Calculated properties

r2SCAN+rVV10 gives a (211)-oriented La2Pd2O7 surface (Fd-3m, no. 227) a WF of 4.99 eV.
r2SCAN+rVV10 gives Au2TlBi2 (C2/m, no. 12) a bulk modulus of 55 GPa.
DFT-r2SCAN gives Sc4Ag3Zn (P4/mmm, no. 123) a mean atomic volume of 19.6 Å³/atom.
RPBE predicts that the (101) surface of Ti2Ge (I4/mcm) has a RPBE molecular adsorption energy of H2O of -0.76 eV.
DFT-r2SCAN predicts that a (11-22)-oriented Zr5Sn4 surface (P63/mcm, no. 193) has a surface energy σ of 1.37 J/m2.
DFT-r2SCAN predicts that the (301) surface of FeIr8 (I4/mmm) (slab: large) has a ΔE_O* (r2SCAN) of 0.29 eV.
r2SCAN+rVV10 predicts that bismuth metasilicate (Bi2SiO5) (Cmc21, no. 36) has a computed band gap of 3.27 eV.
r2SCAN+U gives Ba3Hf2O7 (I4/mmm, no. 139) a bulk modulus of 135 GPa.